## trigonal hafnium(IV) telluride (HfTe2) (space group P-3m1), neutral vacant Hf site (VHf), 27-atom cell
DFT (PBE) results
density of states N(E) averaged over approximately EF ± 0.4 eV: 0.376 states/eV per atom

## LaY2 (space group P-6m2)
DFT (PBEsol) results
density of states N(E) averaged over approximately EF ± 0.4 eV: 1.678 states/eV per atom